Computed values

Within LDA, InCu₂Sb (P4/mmm) (remark: without LO-TO splitting) is found to have a highest zone-center phonon frequency of 193 cm⁻¹. Sn₇S₅Se₂ (C2/m) (on the lattice of Cd7S5Se2) was studied in PBEsol, where its density of states within about 0.4 eV of the Fermi level equals 0.138 states/eV per atom.